{"formula": "Sc2CF2", "sg": "R-3m", "xc": "WC", "calculated energy band gap [eV]": 0.91}
{"formula": "Al4Ni5Hf", "sg": "P4/mmm", "xc": "HISS+SOC", "calculated energy band gap [eV]": 0.00}
{"formula": "TbCo2Si2", "sg": "I4/mmm", "xc": "HSE06", "calculated energy band gap [eV]": 0.00}
{"formula": "BaCu2Ga", "sg": "C2/m", "xc": "LDA", "calculated energy band gap [eV]": 0.00}
{"formula": "AlPS2TeSe", "sg": "P1", "xc": "HSE06", "calculated energy band gap [eV]": 1.98}
{"formula": "Na3Ag2H5", "sg": "C2/m", "xc": "HSE06", "calculated energy band gap [eV]": 2.28}
{"formula": "HgSr2O3", "sg": "R-3m", "xc": "PBEsol", "calculated energy band gap [eV]": 2.33}
{"formula": "Ga2In2STe3", "sg": "P3m1", "xc": "BEEF-vdW", "calculated energy band gap [eV]": 0.39}